Computed values

1. LiCdBiF$_6$ (P3, No. 143): DFT-PBEsol Debye temperature Θ$_D$ from the average sound velocity 312.4 K
2. HgGa$_4$Sb$_4$Te (R3m, No. 160): HISS volume 29 Å³ per atom
3. HfVAl$_2$ (P4/mmm, No. 123): r²SCAN+SOC E$_f$ -0.3 eV per atom
4. Ti$_2$AlCu (P4/mmm, No. 123): MACE-MPA-0 (machine-learned potential) (remark: doubtful: the cell is unstable against strain in DFT) elastic stiffness coefficient c$_{44}$ 100.6 GPa, Poisson's ratio (Voigt–Reuss–Hill average) 0.308, v$_L$ (polycrystal) 6.031 km/s, v$_t$ (polycrystal) 3.174 km/s, Debye temperature Θ$_D$ from the average sound velocity 427.3 K
5. CaSn$_2$S$_3$ (P$\bar{3}$m1, No. 164): SCAN (remark: doubtful: it includes the strain energy of another functional's geometry) E$_f$ -1.0 eV per atom
6. Sr$_2$CaSnTe$_2$Se$_2$ (P2/m, No. 10), shear strain of +2.4% between the [001] and [010] directions: HSE12 calculated bandgap energy 2.5 eV
7. RbB$_3$S$_5$ (P1, No. 1): MACE-MPA-0 (machine-learned potential) volume 23 Å³ per atom
8. GeSi$_4$C$_5$ (Imm2, No. 44): DFT (r2SCAN) density 3.826 g/cm3, avg. NN distance r$_{NN}$ 1.890 angstrom, cell length a 3.110 angstrom, b lattice parameter 15.55 angstrom, c lattice constant 4.397 angstrom, Ge-site bond length averaged over the 4 nearest neighbours 1.963 angstrom
9. BaPtZnAl2 (I4mm): r²SCAN-L N(E) within ~0.2 eV of E$_F$ 0.640 states/eV per atom
10. Ba2CaZn3O3S3 (R3), -1.5% biaxial strain in the (0001) plane: MS1 strain energy 2.148 meV per atom, half-trace of the in-plane stress tensor (compression negative) -1.913 GPa
11. Hf5Pt3 (P-4m2), +3% uniaxial strain along [001], other dimensions held: DFT-PBEsol (remark: without LO-TO splitting) top zone-centre optical mode 231 cm-1
12. NaLiO2 (P63/mmc): DFT (LDA) softest optical mode frequency at q = 0 (negative if unstable) 99.10 cm-1, one-third of the trace of the high-frequency dielectric tensor 2.784, orientationally averaged refractive index in the long-wavelength limit 1.669, refractive index difference n$_e$ − n$_o$ 0.142
13. K3RbGe2As4 (Cm): DFT-PBEsol electron effective mass 1.05 m_e
14. TaZn$_5$ (P$\bar{6}$2m, No. 189): WC N(E) within ~0.2 eV of E$_F$ 0.524 states/eV per atom
15. Sr$_2$BaAl (P4mm, No. 99): DFT-PBEsol N(E) within ~0.2 eV of E$_F$ 0.933 states/eV per atom, average Fermi velocity 2.682 10⁵ m/s
16. Sr$_2$N$_2$H (C2/c, No. 15): DFT (r2SCAN) softest optical mode frequency at q = 0 (negative if unstable) 95.31 cm-1